We ran r2SCAN on HSE06 geometries on a Ta substitutional on Hf next to a N substitutional on O (TaHf–NO) in polar orthorhombic HfO$_{2}$ (Pca2$_{1}$, orthorhombic) (charge +1, spin 1/2, on the O site with 3 Hf at a mean 2.10 Å, about C1 symmetry, nucleus: Hf with 6 O at 2.03 to 2.24 Å and 1 N at 2.26 Å, 2.26 Å from the atom with the most spin) (remark: hardly checked against measurements for such a metal; the electron may be partly the host's own; the isotropic part lacks core polarization) and found that its A$_{iso}$(¹⁷⁷Hf) is -19.4 MHz and its ¹⁷⁷Hf anisotropic hyperfine parameter b (A∥ = a + 2b) is -0.42 MHz.